Calculated properties

Q: What does PW91 give for GaB2As3 [Imm2] (+1% biaxial strain in the (001) plane)?
A: The me* is 0.28 m_0.

Q: What does DFT-PBEsol give for CdZnSe2 [P-4m2] (+2% biaxial strain in the (001) plane)?
A: The me* is 0.07 m_0.